First-principles data

| Compound | Space group | Case | Theory | Ionization energy [eV] |
|---|---|---|---|---|
| ZnI2 | - | sheet | r²SCAN | 6.35 |
| β-Ga2O3 | C2/m | (100) surface, 17.9 Å film | PBE | 6.98 |
| MgZnO$_{2}$ | P3m1, trigonal | (11-20) surface plane, film 8.2 angstroms in thickness | HSE06@PBE | 7.20 |
| AlBN2 | P3m1 | (11-20) surface, 10.0 Å film | LDA | 5.34 |